| compound | case | theory | remark | infrared intensity (per cell, field normal to the surface) [km/mol] |
|---|---|---|---|---|
| α-cristobalite SiO2(101) surface with 4.9 single silanol groups per nm² | band of the Si-O stretch of OH bonded to Si (mixed with the motion of the slab's own bonds; one mode per cell) at the reacting site before the step O-HfCl3* + H → O-HfCl2* + HCl (earlier: HfCl4 binds at O-H and loses Cl as HCl), simulation cell of 1.6 nm² | rev-vdW-DF2 | not checked against measurements | 14 |